Simulation summary

clean Ge(001)-(2×1) under −3.0% biaxial strain, neutral N atom on Ge's site, 1.20 nm² cell by HSE06-D3(BJ)//r2SCAN+rVV10 (remark: r2SCAN+rVV10 missed its lab check; includes a rearrangement of the surface; its electronic state is in doubt; may include the trapping of the dopant's carrier) => ΔE(9→2), negative when favorable -1.06 eV, E(layer 3, under a dimer row) − E(layer 9) -1.34 eV